First-principles data

We ran DFT (PBEsol) on cubic Cd3HgSe4 (Pm-3m, no. 221) (remark: doubtful: the cell and its end members may not have kept one structure) and found that its energy of mixing ΔE_mix (reference states: CdSe and HgSe, both in space group Fm-3m) is 1.710 meV atom⁻¹.